DFT results

## melt-quenched amorphous In-Ga-Zn-O (cation ratio In:Ga:Zn = 40:32:28)
r2SCAN+rVV10 results
remark: a learned potential made the glass; this method failed its lab check; its conductivities tend to be low
Allen-Feldman thermal conductivity (600 K): 0.902 W/(m K)

## melt-quenched amorphous In-Sn-Ga-O (cation ratio In:Sn:Ga = 77:17:6)
r2SCAN+rVV10 results
remark: a learned potential made the glass; this method failed its lab check; its conductivities tend to be low
Allen-Feldman thermal conductivity (600 K): 0.903 W/(m K)

## melt-quenched amorphous Si-Zr-Al-O-N (cation ratio Si:Zr:Al = 72:21:7, N/(N+O) = 0.72)
r2SCAN+rVV10 results
remark: a learned potential made the glass; this method failed its lab check; its conductivities tend to be low
Allen-Feldman thermal conductivity (100 K): 0.412 W/(m K)
Allen-Feldman thermal conductivity (150 K): 0.638 W/(m K)
Allen-Feldman thermal conductivity (200 K): 0.811 W/(m K)
Allen-Feldman thermal conductivity (250 K): 0.942 W/(m K)
Allen-Feldman thermal conductivity (400 K): 1.18 W/(m K)
Allen-Feldman thermal conductivity (500 K): 1.26 W/(m K)

## melt-quenched amorphous HfZrLaO$_{x}$ (Hf:Zr:La = 58:23:19)
r2SCAN+rVV10 results
remark: a learned potential made the glass; this method failed its lab check; its conductivities tend to be low
Allen-Feldman thermal conductivity (100 K): 0.401 W/(m K)
Allen-Feldman thermal conductivity (150 K): 0.550 W/(m K)
Allen-Feldman thermal conductivity (200 K): 0.660 W/(m K)
Allen-Feldman thermal conductivity (250 K): 0.738 W/(m K)
Allen-Feldman thermal conductivity (400 K): 0.861 W/(m K)
Allen-Feldman thermal conductivity (500 K): 0.899 W/(m K)

## melt-quenched amorphous TiTaO$_{x}$ (Ti:Ta = 58:42)
r2SCAN+rVV10 results
remark: a learned potential made the glass; this method failed its lab check; its conductivities tend to be low
Allen-Feldman thermal conductivity (100 K): 0.399 W/(m K)
Allen-Feldman thermal conductivity (150 K): 0.575 W/(m K)
Allen-Feldman thermal conductivity (200 K): 0.706 W/(m K)
Allen-Feldman thermal conductivity (250 K): 0.803 W/(m K)
Allen-Feldman thermal conductivity (400 K): 0.965 W/(m K)
Allen-Feldman thermal conductivity (500 K): 1.02 W/(m K)

## melt-quenched amorphous ZnInSnGaO$_{x}$ (Zn:In:Sn:Ga = 46:26:15:13)
r2SCAN+rVV10 results
remark: a learned potential made the glass; this method failed its lab check; its conductivities tend to be low
Allen-Feldman thermal conductivity (600 K): 0.927 W/(m K)

## melt-quenched amorphous Ge–Se–S (26 at.% Ge, 61 at.% Se and 13 at.% S)
r2SCAN+rVV10 results
remark: a learned potential made the glass; this method failed its lab check; its conductivities tend to be low
Allen-Feldman thermal conductivity (100 K): 0.119 W/(m K)
Allen-Feldman thermal conductivity (150 K): 0.127 W/(m K)
Allen-Feldman thermal conductivity (200 K): 0.131 W/(m K)
Allen-Feldman thermal conductivity (250 K): 0.133 W/(m K)
Allen-Feldman thermal conductivity (400 K): 0.135 W/(m K)
Allen-Feldman thermal conductivity (500 K): 0.136 W/(m K)

## melt-quenched amorphous Si$_{0.275}$C$_{0.725}$:H (31 at.% H, mass density 1.668 g cm⁻³)
r2SCAN+rVV10 results
remark: a learned potential made the glass; this method failed its lab check; its conductivities tend to be low
Allen-Feldman thermal conductivity (600 K): 0.659 W/(m K)

## melt-quenched amorphous Zn-Sn-O (cation ratio Zn:Sn = 77:23)
r2SCAN+rVV10 results
remark: a learned potential made the glass; this method failed its lab check; its conductivities tend to be low
Allen-Feldman thermal conductivity (600 K): 0.881 W/(m K)

## amorphous Ba10Te90 oxide
r2SCAN+rVV10 results
remark: a learned potential made the glass; this method failed its lab check; its conductivities tend to be low
Allen-Feldman thermal conductivity (600 K): 0.548 W/(m K)

## melt-quenched amorphous Ge–Si–Se (25 at.% Ge, 32 at.% Si and 43 at.% Se)
r2SCAN+rVV10 results
remark: a learned potential made the glass; this method failed its lab check; its conductivities tend to be low
Allen-Feldman thermal conductivity (100 K): 0.177 W/(m K)
Allen-Feldman thermal conductivity (150 K): 0.195 W/(m K)
Allen-Feldman thermal conductivity (200 K): 0.204 W/(m K)
Allen-Feldman thermal conductivity (250 K): 0.209 W/(m K)
Allen-Feldman thermal conductivity (400 K): 0.215 W/(m K)
Allen-Feldman thermal conductivity (500 K): 0.217 W/(m K)

## melt-quenched amorphous ZrBaHfO$_{x}$ (Zr:Ba:Hf = 52:33:15)
r2SCAN+rVV10 results
remark: a learned potential made the glass; this method failed its lab check; its conductivities tend to be low
Allen-Feldman thermal conductivity (100 K): 0.355 W/(m K)
Allen-Feldman thermal conductivity (150 K): 0.475 W/(m K)
Allen-Feldman thermal conductivity (200 K): 0.561 W/(m K)
Allen-Feldman thermal conductivity (250 K): 0.620 W/(m K)
Allen-Feldman thermal conductivity (400 K): 0.711 W/(m K)
Allen-Feldman thermal conductivity (500 K): 0.738 W/(m K)

## melt-quenched amorphous HfAlLaTiO$_{x}$ (Hf:Al:La:Ti = 33:25:23:19)
r2SCAN+rVV10 results
remark: a learned potential made the glass; this method failed its lab check; its conductivities tend to be low
Allen-Feldman thermal conductivity (100 K): 0.376 W/(m K)
Allen-Feldman thermal conductivity (150 K): 0.531 W/(m K)
Allen-Feldman thermal conductivity (200 K): 0.649 W/(m K)
Allen-Feldman thermal conductivity (250 K): 0.736 W/(m K)
Allen-Feldman thermal conductivity (400 K): 0.879 W/(m K)
Allen-Feldman thermal conductivity (500 K): 0.925 W/(m K)

## melt-quenched amorphous SiCaO$_{x}$ (Si:Ca = 90:10)
r2SCAN+rVV10 results
remark: a learned potential made the glass; the cells have voids; this method failed its lab check; its conductivities tend to be low
Allen-Feldman thermal conductivity (600 K): 1.09 W/(m K)

## melt-quenched amorphous SiAlNaBO$_{x}$ (Si:Al:Na:B = 52:20:16:12)
r2SCAN+rVV10 results
remark: a learned potential made the glass; this method failed its lab check; its conductivities tend to be low
Allen-Feldman thermal conductivity (100 K): 0.408 W/(m K)
Allen-Feldman thermal conductivity (150 K): 0.559 W/(m K)
Allen-Feldman thermal conductivity (200 K): 0.663 W/(m K)
Allen-Feldman thermal conductivity (250 K): 0.737 W/(m K)
Allen-Feldman thermal conductivity (400 K): 0.869 W/(m K)
Allen-Feldman thermal conductivity (500 K): 0.917 W/(m K)

## melt-quenched amorphous TaHfO$_{x}$ (Ta:Hf = 55:45)
r2SCAN+rVV10 results
remark: a learned potential made the glass; this method failed its lab check; its conductivities tend to be low
Allen-Feldman thermal conductivity (100 K): 0.373 W/(m K)
Allen-Feldman thermal conductivity (150 K): 0.502 W/(m K)
Allen-Feldman thermal conductivity (200 K): 0.598 W/(m K)
Allen-Feldman thermal conductivity (250 K): 0.670 W/(m K)
Allen-Feldman thermal conductivity (400 K): 0.795 W/(m K)
Allen-Feldman thermal conductivity (500 K): 0.836 W/(m K)

## melt-quenched amorphous AlZrO$_{x}$ (Al:Zr = 95:5)
r2SCAN+rVV10 results
remark: a learned potential made the glass; this method failed its lab check; its conductivities tend to be low
Allen-Feldman thermal conductivity (100 K): 0.558 W/(m K)
Allen-Feldman thermal conductivity (150 K): 0.898 W/(m K)
Allen-Feldman thermal conductivity (200 K): 1.16 W/(m K)
Allen-Feldman thermal conductivity (250 K): 1.36 W/(m K)
Allen-Feldman thermal conductivity (400 K): 1.70 W/(m K)
Allen-Feldman thermal conductivity (500 K): 1.81 W/(m K)

## melt-quenched amorphous InSnZnGaO$_{x}$ (In:Sn:Zn:Ga = 46:24:20:10)
r2SCAN+rVV10 results
remark: a learned potential made the glass; this method failed its lab check; its conductivities tend to be low
Allen-Feldman thermal conductivity (600 K): 0.872 W/(m K)

## melt-quenched amorphous Sn–Ge–Sb–Te (5 at.% Sn, 50 at.% Ge, 15 at.% Sb and 30 at.% Te)
r2SCAN+rVV10 results
remark: a learned potential made the glass; this method failed its lab check; its conductivities tend to be low
Allen-Feldman thermal conductivity (100 K): 0.166 W/(m K)
Allen-Feldman thermal conductivity (150 K): 0.176 W/(m K)
Allen-Feldman thermal conductivity (200 K): 0.180 W/(m K)
Allen-Feldman thermal conductivity (250 K): 0.182 W/(m K)
Allen-Feldman thermal conductivity (400 K): 0.184 W/(m K)
Allen-Feldman thermal conductivity (500 K): 0.185 W/(m K)

## amorphous Si81Ca19 oxide
r2SCAN+rVV10 results
remark: a learned potential made the glass; the cells have voids; this method failed its lab check; its conductivities tend to be low
Allen-Feldman thermal conductivity (600 K): 1.03 W/(m K)

## melt-quenched amorphous TaZrTiO$_{x}$ (Ta:Zr:Ti = 64:20:16)
r2SCAN+rVV10 results
remark: a learned potential made the glass; this method failed its lab check; its conductivities tend to be low
Allen-Feldman thermal conductivity (600 K): 0.916 W/(m K)

## melt-quenched amorphous (Al₂O₃)₀.₆(TiO₂)₀.₄
r2SCAN+rVV10 results
remark: a learned potential made the glass; this method failed its lab check; its conductivities tend to be low
Allen-Feldman thermal conductivity (600 K): 1.78 W/(m K)

## amorphous As39Ge18Te28Se15
r2SCAN+rVV10 results
remark: a learned potential made the glass; this method failed its lab check; its conductivities tend to be low
Allen-Feldman thermal conductivity (600 K): 0.141 W/(m K)

## melt-quenched amorphous InZnAlO$_{x}$ (In:Zn:Al = 57:29:14)
r2SCAN+rVV10 results
remark: a learned potential made the glass; this method failed its lab check; its conductivities tend to be low
Allen-Feldman thermal conductivity (600 K): 0.882 W/(m K)

## melt-quenched amorphous PbZnLaTeO$_{x}$ (Pb:Zn:La:Te = 29:17:10:44)
r2SCAN+rVV10 results
remark: a learned potential made the glass; this method failed its lab check; its conductivities tend to be low
Allen-Feldman thermal conductivity (100 K): 0.264 W/(m K)
Allen-Feldman thermal conductivity (150 K): 0.324 W/(m K)
Allen-Feldman thermal conductivity (200 K): 0.363 W/(m K)
Allen-Feldman thermal conductivity (250 K): 0.390 W/(m K)
Allen-Feldman thermal conductivity (400 K): 0.433 W/(m K)
Allen-Feldman thermal conductivity (500 K): 0.447 W/(m K)

## melt-quenched amorphous TiBiPbO$_{x}$ (Ti:Bi:Pb = 65:20:15)
r2SCAN+rVV10 results
remark: a learned potential made the glass; this method failed its lab check; its conductivities tend to be low
Allen-Feldman thermal conductivity (100 K): 0.353 W/(m K)
Allen-Feldman thermal conductivity (150 K): 0.505 W/(m K)
Allen-Feldman thermal conductivity (200 K): 0.617 W/(m K)
Allen-Feldman thermal conductivity (250 K): 0.697 W/(m K)
Allen-Feldman thermal conductivity (400 K): 0.828 W/(m K)
Allen-Feldman thermal conductivity (500 K): 0.868 W/(m K)

## amorphous Si38H29C21N12 at 2.510 g/cm³
r2SCAN+rVV10 results
remark: a learned potential made the glass; this method failed its lab check; its conductivities tend to be low
Allen-Feldman thermal conductivity (100 K): 0.405 W/(m K)
Allen-Feldman thermal conductivity (150 K): 0.628 W/(m K)
Allen-Feldman thermal conductivity (200 K): 0.795 W/(m K)
Allen-Feldman thermal conductivity (250 K): 0.920 W/(m K)
Allen-Feldman thermal conductivity (400 K): 1.15 W/(m K)
Allen-Feldman thermal conductivity (500 K): 1.22 W/(m K)

## melt-quenched amorphous Si-Sr-La-O-N (cation ratio Si:Sr:La = 71:19:10, N/(N+O) = 0.63)
r2SCAN+rVV10 results
remark: a learned potential made the glass; this method failed its lab check; its conductivities tend to be low
Allen-Feldman thermal conductivity (600 K): 0.993 W/(m K)

## amorphous Sn71Ga21In8 oxide
r2SCAN+rVV10 results
remark: a learned potential made the glass; this method failed its lab check; its conductivities tend to be low
Allen-Feldman thermal conductivity (600 K): 0.969 W/(m K)

## melt-quenched amorphous HfLaO$_{x}$ (Hf:La = 85:15)
r2SCAN+rVV10 results
remark: a learned potential made the glass; this method failed its lab check; its conductivities tend to be low
Allen-Feldman thermal conductivity (600 K): 0.964 W/(m K)

## amorphous In71Ga23Sn6 oxide
r2SCAN+rVV10 results
remark: a learned potential made the glass; this method failed its lab check; its conductivities tend to be low
Allen-Feldman thermal conductivity (600 K): 0.891 W/(m K)

## amorphous As37Ag5S58
r2SCAN+rVV10 results
remark: a learned potential made the glass; this method failed its lab check; its conductivities tend to be low
Allen-Feldman thermal conductivity (600 K): 0.206 W/(m K)